Calculated properties

amorphous InGaZnO4, O atom (bonded to 2 In and 1 Ga; 3.35 Å from the defect) at interstitial H (charge -1; as H on metal; nearest metals Ga at 1.6 Å, Ga at 2.6 Å, In at 2.7 Å, Zn at 2.9 Å and Ga at 3.0 Å)
functional: LAK on r2SCAN geometries
remark: such values missed their lab check; a learned potential made the glass; usually not the lowest form at this charge
NQCC C_Q for ¹⁷O: 5.50 MHz

amorphous multicomponent oxide with In, Ga and Zn cations in a mole ratio of 2:1:2, O atom (bonded to 2 In and 1 Ga; to 3 In and 1 Ga without the defect; 3.75 Å from the defect) at interstitial H (charge +1; as a hydroxyl; nearest metals Ga at 2.3 Å, Zn at 2.4 Å, Ga at 2.5 Å, Ga at 2.9 Å and In at 3.3 Å)
functional: r2SCAN
remark: such values missed their lab check; a learned potential made the glass; includes a lasting rearrangement of the glass
NQCC C_Q for ¹⁷O: 3.12 MHz
EFG tensor asymmetry: 0.52

amorphous In-Ga-Zn oxide (In:Ga:Zn = 2:1:1), O atom (bonded to 2 In and 1 Ga; 3.85 Å from the defect) at an O vacancy holding one H (charge -1; as H on metal; the missing O was bonded to 1 In, 1 Ga and 1 Zn; nearest metals In at 2.2 Å, In at 2.6 Å, Ga at 3.3 Å, Zn at 3.6 Å and Ga at 3.8 Å)
functional: LAK on r2SCAN geometries
remark: such values missed their lab check; a learned potential made the glass; it may ionize in a larger cell; metals trap two of the electrons, and in HSE06 such forms are almost never as stable as charge +1; includes a lasting rearrangement of the glass
NQCC C_Q for ¹⁷O: 4.54 MHz

amorphous multicomponent oxide with In, Ga and Zn cations in a mole ratio of 5:1:6, O atom (bonded to 2 In and 1 Zn at 1.94 to 2.08 Å), quenched, defect-free, sample ID 3
functional: r2SCAN with semicore states
remark: such values missed their lab check; a learned potential made the glass; the sign means little, as η is near 1
NQCC C_Q for ¹⁷O: 4.15 MHz

amorphous multicomponent oxide with In, Ga and Zn cations in a mole ratio of 1:3:2, O atom (bonded to 2 Ga and 1 Zn at 1.82 to 1.94 Å), quenched, defect-free, sample ID 1
functional: LAK on r2SCAN geometries
remark: such values missed their lab check; a learned potential made the glass
NQCC C_Q for ¹⁷O: 4.08 MHz

amorphous In-Ga-Zn oxide (In:Ga:Zn = 1:2:1), O atom (bonded to 2 Ga and 1 Zn at 1.87 to 2.01 Å), defect-free, quenched sample 1
functional: r2SCAN
remark: such values missed their lab check; a learned potential made the glass
NQCC C_Q for ¹⁷O: 4.26 MHz
EFG tensor asymmetry: 0.82

amorphous multicomponent oxide with In, Ga and Zn cations in a mole ratio of 1:1:2, O atom (bonded to 3 In and 1 Zn; 3.03 Å from the defect) at an O vacancy (charge 0; the missing O was bonded to 1 Ga and 2 Zn; nearest metals Ga at 1.5 Å, Zn at 1.6 Å, Zn at 1.7 Å, Zn at 3.2 Å and Ga at 3.3 Å)
functional: LAK on r2SCAN geometries
remark: such values missed their lab check; a learned potential made the glass; the sign means little, as η is near 1
NQCC C_Q for ¹⁷O: -3.05 MHz

amorphous multicomponent oxide with In, Ga and Zn cations in a mole ratio of 2:2:1, O atom (bonded to 2 In, 1 Ga and 1 Zn; 2.36 Å from the defect) at interstitial H (charge +1; as a hydroxyl; nearest metals Zn at 2.3 Å, In at 2.5 Å, Zn at 2.6 Å, In at 2.6 Å and In at 2.8 Å)
functional: LAK on r2SCAN geometries
remark: such values missed their lab check; a learned potential made the glass
NQCC C_Q for ¹⁷O: 1.37 MHz